Calculated properties

PBEsol+D3(BJ) run on ordered As2S1.5Se1.5 [Cm, monoclinic], 2D sheet, 2 ML (remark: doubtful) finished: conduction band minimum below the vacuum level = 4.56 eV
r²SCAN run on BaPtSi3 [I4mm, tetragonal], (100) face, 8.8 Å slab (remark: doubtful) finished: electronic density of states near the Fermi level (within about 0.2 eV) = 0.362 states/eV per atom
GGA-PBE run on Tl2As2TiS6 [P-3], (10-10) surface, 11.4 Å film finished: surface energy γ = 0.25 J/m²
LDA run on C15 NbCr2 [Fd-3m], Mo substituting for Cr, 1 in 16 (remark: doubtful: it includes the strain energy of another functional's geometry) finished: substitution energy = 0.34 eV